Calculated properties

Crystal  Symmetry  Theory  Density of states within about 0.4 eV of the Fermi level [states/eV per atom]
tetragonal ZrV2Ga4  I4/mmm  r2SCAN+SOC  0.440